Computed values

GW (G₀W₀@r²SCAN) predicts that ZrK$_{2}$F$_{6}$ in P$\bar{3}$1m has a computed electronic band gap of 11.20 eV.

optB88-vdW predicts that Sc3InN4 in I4/mmm (at 6 GPa) has a computed electronic band gap of 0.61 eV.